First-principles data

At the r²SCAN+rVV10 level, a surface Ni atom (bonded to 6 Al and 4 Ni, and to Si of the adsorbate; 0.1 Å below the adsorbate-free surface's top heavy atom) beside reacted SiH(NMe2)3 (split into C6H18N3Si (on Al and Ni) and H (on Ni)) on bare, unpassivated (110) NiAl (adsorption density 1.08 nm⁻²) (remark: other products may be lower) shows a distance from Ni to its nearest bonded Al neighbour of 2.43 angstrom, a d$_{max}$(Ni–Al) of 2.53 angstrom, a smallest bonded Ni–Ni distance of 2.79 angstrom, a max. Ni-Ni bond distance of 3.03 angstrom and a distance from surface Ni to the bonded Si atom of the adsorbate of 2.19 angstrom.